Simulation summary

N5 Nb4 (I4/m, no. 87), scandium interstitial (Sc_i) | r²SCAN (remark: with one Nb atom pushed out of its site) | volume change on inserting one Sc atom: 8.4 Å^3